Calculated properties

Formula & System & Functional & Remark & Transition level above valence band of 4H-SiC (0/-1) [eV] & Transition level below conduction band of 4H-SiC (0/-1) [eV] & Transition level above valence band of amorphous SiO2 (0/-1) [eV] & Transition level below conduction band of amorphous SiO2 (0/-1) [eV] \\
\hline
vacant C site near the SiO2/4H-SiC interface, SiO2 on both polar faces & 0.6 Å into the 4H-SiC from interface 2, the C face, (000-1), of 4H-SiC against SiO2, at a site bonded to 4 Si & HSE06 & one site in one model; this method missed its lab check & 2.95 & 0.18 & 5.31 & 2.17 \\